[DFT (PBEsol)] BaGa2Pt2(100) [P4/nmm], 8.9 Å film: E_surf = 0.86 J/m²
[HSE06 hybrid DFT] KFeMo2O8 [P-3m1], (10-10) surface, 4.9 Å film (remark: doubtful: the cell's symmetry or starting geometry may have kept it from a lower structure): calculated electronic band gap = 2.20 eV
[SCAN+rVV10] AsMoNb5P7Ta2 [P1], far pair (remark: doubtful: it includes the strain energy of another functional's geometry): E_int of the pair (< 0 for attraction) = 0.014 eV
[r2SCAN meta-GGA] LaMgPd2Zn [I-4m2]: volume per atom = 20.2 Å³ per atom